Computed values

According to LAK, Rb₂PbTe₂ (rubidium lead telluride) in Ibam (remark: doubtful: it includes the strain energy of another functional's geometry) has an energy of formation of -0.9 eV per atom. According to DFT-r2SCAN, In₂BAs₃ in I4/mmm has an energy of formation of 0.4 eV per atom. According to DFT-PBEsol, Ta4WMo3 in Fmmm has an energy of formation of -0.2 eV per atom. According to MACE-MPA-0 (machine-learned potential), IrCu3Al4 in P4/mmm has an energy of formation of -0.4 eV per atom. According to DFT (LDA), the Sr-Zn-Ga-Sn compound Sr₂Zn₄Ga₃Sn in P4̄m2 (remark: doubtful: it includes the strain energy of another functional's geometry) has an energy of formation of -0.4 eV per atom. According to DFT-HSE06, the Fe-Co-Pd-Ni compound Fe₃Co₂PdNi₆ in Pmm2 has an energy of formation of -0.2 eV per atom. At the optB88-vdW level, TaAl in Pm-3m shows an energy of formation of 0.1 eV per atom. Experiment gives TaAl (phase not stated) a formation enthalpy of -19.2 kcal/mol, or -0.416 eV/atom (298 K). At the SevenNet-l3i5 (machine-learned potential) level, Hf5Se4 in I4/m shows an energy of formation of -1.0 eV per atom. According to PET-MAD-S 1.6 (machine-learned potential), Rb3ScF6 in Fm-3m has an energy of formation of -3.5 eV per atom. According to DFT-r2SCAN, Ba9Te2SeC9 in P-62m has an energy of formation of -0.7 eV per atom. At the DFT-PBEsol level, Pb3ZnTe4 in P-43m shows an energy of formation of -0.1 eV per atom. At the SevenNet-l3i5 (machine-learned potential) level, Li₂CdSiS₂Se₂ in Pm shows an energy of formation of -0.9 eV per atom. According to MACE-MPA-0 (machine-learned potential), the Zr-Rh-Fe-Al compound Zr₃RhFe₂Al₃ in P6̄2m has an energy of formation of -0.5 eV per atom. At the rVV10 level, RuN3O3I in P63mc shows an energy of formation of -0.2 eV per atom. At the RPA@PBEsol level, Mn2FeNi3 in P4/mmm (remark: doubtful: it includes the strain energy of another functional's geometry) shows an energy of formation of 0.0 eV per atom. At the DFT-r2SCAN level, RbKAuBr4 in Pmmm shows an energy of formation of -1.3 eV per atom. At the SevenNet-l3i5 (machine-learned potential) level, Sc2Sn2O7 in Fd-3m shows an energy of formation of -2.4 eV per atom. At the MACE-MPA-0 (machine-learned potential) level, the Co-Ru-Al compound Co₂RuAl₄ in R3m shows an energy of formation of -0.2 eV per atom. At the RPA@r2SCAN level, NiMnO2F2 in Cmmm (remark: not the ground state) shows an energy of formation of -1.7 eV per atom. At the DFT-PBEsol level, Mn₂AlSi (manganese aluminum silicide) in I4/mmm (ferromagnetically ordered) shows an energy of formation of -0.3 eV per atom. At the DFT-HSE06 level, CuPt in Pmma shows an energy of formation of -0.2 eV per atom. According to MS-B86bl, TiMo2Al2 in P4/mbm has an energy of formation of -0.2 eV per atom. According to DFT-HSE06, the W-Pt-Zn compound WPt₆Zn in P4/mmm (remark: doubtful: it includes the strain energy of another functional's geometry) has an energy of formation of -0.4 eV per atom. At the DFT (LDA) level, CoPtPdCu in F-43m (remark: doubtful: it includes the strain energy of another functional's geometry) shows an energy of formation of 0.1 eV per atom.